DFT results

(110) B1 PbTe surface, 4.6 Å thick layer
functional: PBEsol
EA: 3.66 eV
experiment: PbTe (cubic, Fm-3m): electron affinity 4.6 eV (298 K)

PdCo$_{2}$ in #71
functional: PBE
near-Fermi-level density of states (DOS, window half-width ≈ 0.4 eV): 1.074 states/eV per atom
spin polarisation in the vicinity of the Fermi level: -69.21 %
largest local magnetic moment (spin contribution): 1.820 μB

(11-20) Li$_{2}$HCl surface in #166, 11.6 Å thick layer
functional: HSE06@PBE
EA: 1.50 eV

TiBiFe2O6 in R3, Co substituting for Fe (6-fold site), 1 in 8
functional: PBEsol
remark: not the ground state
a-axis lattice constant: 5.278 Å
c-axis lattice parameter: 14.22 Å
average distance from the dopant site to its 6 nearest neighbors: 2.118 Å
lattice volume change on a per-atom basis: -0.281 %

Sr$_{2}$PH in #156, Ca on the Sr site (6-fold site), substitution level 1/18
functional: PBE
energy of substitution: 0.17 eV

beta-Sn$_{3}$N$_{4}$, O on the N site (site 2 of 2), substitution level 1/16
functional: PBE
remark: doubtful: it includes the strain energy of another functional's geometry
energy of substitution: -2.49 eV

NbTaPdS$_{6}$ in #8, neutral Ta self-interstitial, 27-atom supercell, referenced to the pure elements
functional: rev-vdW-DF2
remark: doubtful: it includes the strain energy of another functional's geometry
E$_{form}$: -0.43 eV

L10 NiFe in P4/mmm, (110) surface, 8.7 Å film
functional: PBEsol
γ$_{surf}$: 2.74 J m-2